Formula  Space group  System  Theory  Near-Fermi-level density of states (DOS, window half-width ≈ 0.2 eV) [states/eV per atom]
WMoRu6  P-6m2  -  PBEsol  1.007
TaMoSe4  #187  +2.4% uniaxial strain along [1-100], other dimensions held  optB88-vdW  0.439